MnIr$_{3}$Al$_{2}$ [P-3m1] was studied in DFT (LDA) (remark: doubtful: it includes the strain energy of another functional's geometry), where its ΔH$_{f}$ equals -0.64 eV per atom.

Cs$_{4}$CuNi$_{3}$As$_{4}$ [P1] was studied in DFT-HSE06 (remark: doubtful: it includes the strain energy of another functional's geometry), where its ΔH$_{f}$ equals -0.36 eV per atom.

Within DFT (LDA), NbSe$_{5}$ [Cmcm] (remark: doubtful: it includes the strain energy of another functional's geometry) is found to have a ΔH$_{f}$ of -0.43 eV per atom.

YNiF$_{5}$ [C2/c] was studied in r2SCAN+rVV10 (remark: not the ground state), where its ΔH$_{f}$ equals -3.48 eV per atom.

Measurements on ZrS2 (hexagonal, P-3m1) find a formation enthalpy of -577.4 kJ/mol (298 K). ZrS$_{2}$ (zirconium disulphide) [P2$_{1}$/m] was studied in r2SCAN+rVV10, where its ΔH$_{f}$ equals -1.87 eV per atom.

Measurements on NbS2 (phase not stated) find a formation enthalpy of -356 kJ/mol (298.15 K). Within DFT (LDA), NbS2 [P-6m2] is found to have a ΔH$_{f}$ of -1.26 eV per atom.

Within MS0, tetragonal Ag2 Be1 S4 Sn1 [I-4] (remark: doubtful: it includes the strain energy of another functional's geometry) is found to have a ΔH$_{f}$ of -0.47 eV per atom.

Y3ZnGa2 [P4/mmm] was studied in DFT-HSE06 (remark: doubtful: it includes the strain energy of another functional's geometry), where its ΔH$_{f}$ equals -0.59 eV per atom.

Within DFT-r2SCAN, La$_{4}$CoPd$_{3}$Ge$_{4}$N$_{4}$ [I-42m] is found to have a ΔH$_{f}$ of -1.03 eV per atom.

La$_{2}$AgAuSi$_{2}$ [C2/m] was studied in DFT-HSE06, where its ΔH$_{f}$ equals -0.77 eV per atom.

Hf$_{4}$Ir$_{3}$Cu [I4/mmm] was studied in DFT-PBEsol, where its ΔH$_{f}$ equals -0.72 eV per atom.

Within DFT (LDA), MgYPdAg [F-43m] (remark: doubtful: it includes the strain energy of another functional's geometry) is found to have a ΔH$_{f}$ of -0.55 eV per atom.

alpha-LiBi was studied in r2SCAN+SOC (remark: doubtful: it includes the strain energy of another functional's geometry), where its ΔH$_{f}$ equals -0.37 eV per atom.

Within PET-OMat-S (machine-learned potential), Sc2FeAl4Ge2 [I4/mmm] is found to have a ΔH$_{f}$ of -0.54 eV per atom.

ScNiCu [I4mm] was studied in DFT-PBEsol, where its ΔH$_{f}$ equals -0.29 eV per atom.

Experiment gives MgS (Fm-3m) a formation enthalpy of -346 kJ/mol (298.15 K). MgS (magnesium monosulfide) [P4$_{2}$/mnm] was studied in revTPSS (remark: doubtful: it includes the strain energy of another functional's geometry), where its ΔH$_{f}$ equals -1.46 eV per atom.